Calculated properties

amorphous indium gallium zinc oxide with an atomic ratio of In:Ga:Zn = 1:3:6, Ga atom (neighbours O at 1.82, 1.84 and 1.88 Å; nearest metal Ga at 2.72 Å; 2.82 Å from the defect) with the most spin in its sphere at an O vacancy holding one H (charge 0; as H on metal; the missing O was bonded to 1 Ga and 3 Zn; nearest metals Ga at 1.8 Å, Zn at 1.9 Å, Zn at 2.4 Å, Zn at 2.7 Å and Ga at 2.9 Å) by HSE06 on r2SCAN geometries (remark: a learned potential made the glass; it may ionize in a larger cell; this form is never the stable one in HSE06) => s-like net spin within the atom's PAW radius 0.071 electrons, α minus β p-electron population in the atom's PAW sphere 0.071 electrons, d-projected spin population within the atomic PAW sphere 0.018 electrons
amorphous InGaZnO4 of low density (4.75 g/cm³), O atom (neighbours Ga at 1.87 Å (which has 4 O), In at 2.13 Å (4 O), In at 2.15 Å (4 O); 3.08 Å from the defect) at an O vacancy (charge +1; the missing O was bonded to 1 In, 1 Ga and 1 Zn; nearest metals Zn at 1.9 Å, In at 2.1 Å, Ga at 2.1 Å, Ga at 3.1 Å and Zn at 3.7 Å) by HSE06 on r2SCAN geometries (remark: a learned potential made the glass; this form is never the stable one in HSE06) => s-like net spin within the atom's PAW radius 0.013 electrons, α minus β p-electron population in the atom's PAW sphere 0.069 electrons
amorphous indium gallium zinc oxide with an atomic ratio of In:Ga:Zn = 1:1:4, Zn atom (neighbours O at 1.97, 1.98, 1.99 and 2.01 Å; nearest metal Ga at 2.83 Å; 5.25 Å from the defect) at an O vacancy holding one H (charge 0; as H on metal; the missing O was bonded to 4 Zn; nearest metals Zn at 1.5 Å, Zn at 2.3 Å, Zn at 2.9 Å, Zn at 3.1 Å and Zn at 3.2 Å) by HSE06 on r2SCAN geometries (remark: a learned potential made the glass; it may ionize in a larger cell; this form is never the stable one in HSE06) => s-like net spin within the atom's PAW radius 0.006 electrons, α minus β p-electron population in the atom's PAW sphere 0.004 electrons, d-projected spin population within the atomic PAW sphere 0.000 electrons
amorphous indium gallium zinc oxide with an atomic ratio of In:Ga:Zn = 1:1:2, O atom (neighbours Ga at 1.87 Å (which has 4 O), In at 2.06 Å (5 O), In at 2.18 Å (4 O); 2.77 Å from the defect) at an O vacancy (charge +1; the missing O was bonded to 3 In and 1 Zn; nearest metals In at 2.0 Å, Zn at 2.0 Å, In at 2.4 Å, In at 2.8 Å and Zn at 3.7 Å) by r²SCAN (remark: a learned potential made the glass; this form is never the stable one in HSE06) => s-like net spin within the atom's PAW radius 0.012 electrons, α minus β p-electron population in the atom's PAW sphere 0.061 electrons